Simulation summary

## CaPtN in P4<sub>2</sub>/mmc
r2SCAN+rVV10 results
E<sub>form</sub>: -0.84 eV per atom

## Li2CaI4 in C2/m
PET-OMat-S (machine-learned potential) results
E<sub>form</sub>: -1.50 eV per atom

## SrGeNb<sub>2</sub>O<sub>8</sub> in C2/m
LDA results
remark: doubtful: it includes the strain energy of another functional's geometry
E<sub>form</sub>: -2.78 eV per atom

## In<sub>4</sub>PBiSb<sub>2</sub> in Amm2
r2SCAN+SOC results
E<sub>form</sub>: -0.18 eV per atom

## Pt<sub>2</sub>SnPdSe<sub>8</sub> in P-1
r2SCAN+D3(BJ) results
E<sub>form</sub>: -0.41 eV per atom

## Cu6Ga2N in Fm-3m
r2SCAN results
E<sub>form</sub>: 0.16 eV per atom

## Hg<sub>2</sub>PI<sub>2</sub> in P-1
r2SCAN+D3(BJ) results
E<sub>form</sub>: -0.35 eV per atom

## Cr6O in P-31m
r2SCAN+rVV10 results
E<sub>form</sub>: 0.11 eV per atom

## CaAgO<sub>2</sub> in C2/m
BEEF-vdW results
E<sub>form</sub>: -1.64 eV per atom

## TaW<sub>2</sub>CN<sub>2</sub> in Cm
HSE06 results
E<sub>form</sub>: -0.55 eV per atom

## ZnHg6Te7 in R3m
PBEsol results
E<sub>form</sub>: -0.17 eV per atom

## Mg<sub>2</sub>LiNi in P4/mmm
RPA@r2SCAN results
E<sub>form</sub>: -0.04 eV per atom

## Ga<sub>4</sub>PAs<sub>2</sub>Sb in P-42m
r2SCAN results
E<sub>form</sub>: -0.37 eV per atom

## Ni<sub>5</sub>Al<sub>3</sub> in Cmmm
PBEsol results
E<sub>form</sub>: -0.58 eV per atom

## Hg<sub>3</sub>HfTi<sub>2</sub>N<sub>6</sub> in C2/m
r2SCAN results
E<sub>form</sub>: -0.65 eV per atom

## Cs<sub>4</sub>AuCuAs<sub>2</sub> in C2/m
r2SCAN+D3(BJ)-ATM results
E<sub>form</sub>: -0.53 eV per atom

## CoNiAgCu in Pmm2
r2SCAN results
E<sub>form</sub>: 0.27 eV per atom

## IrPtAl<sub>2</sub> in Pmmm
PBEsol results
E<sub>form</sub>: -0.93 eV per atom

## SrMgZn<sub>2</sub>H<sub>8</sub> in Cmmm
HSE06 results
E<sub>form</sub>: -0.04 eV per atom

## RbRhTe<sub>2</sub> in R-3m
LDA results
remark: doubtful: it includes the strain energy of another functional's geometry
E<sub>form</sub>: -0.58 eV per atom

## MgTiRhAl in F-43m
PET-OMAD-S (machine-learned potential) results
E<sub>form</sub>: -0.53 eV per atom

## Hf<sub>2</sub>TiS<sub>6</sub> in C2/m
r2SCAN+rVV10 results
E<sub>form</sub>: -1.77 eV per atom

## HfPdAuGa in F-43m
MACE-MPA-0 (machine-learned potential) results
E<sub>form</sub>: -0.57 eV per atom

## Nb<sub>2</sub>Ta<sub>4</sub>Mo<sub>3</sub> in P-3m1
HSE06 results
remark: doubtful: it includes the strain energy of another functional's geometry
E<sub>form</sub>: -0.09 eV per atom

## In4Al3P6Bi in Cm
r2SCAN+D3(BJ)-ATM results
remark: doubtful: it includes the strain energy of another functional's geometry
E<sub>form</sub>: -0.41 eV per atom

## Sr<sub>3</sub>PBr<sub>3</sub> in Pm-3m
PBEsol+D3(BJ)-ATM results
E<sub>form</sub>: -2.03 eV per atom

## B<sub>4</sub>As<sub>3</sub>P in Cm
r2SCAN results
E<sub>form</sub>: -0.18 eV per atom

## Li<sub>3</sub>SbSe<sub>4</sub> in I-42m
r2SCAN results
E<sub>form</sub>: -0.90 eV per atom

## ZrTiBSe in R3m
AM05 results
E<sub>form</sub>: -0.98 eV per atom

## HgZn<sub>2</sub>SeTe<sub>2</sub> in Imm2
PET-MAD-S 1.6+D3(BJ) (machine-learned potential) results
E<sub>form</sub>: -0.48 eV per atom

## Ti4CuZn in P4/mmm
MACE-MPA-0 (machine-learned potential) results
E<sub>form</sub>: -0.14 eV per atom

## MgZnCuInS4 in I-4
LDA results
E<sub>form</sub>: -0.89 eV per atom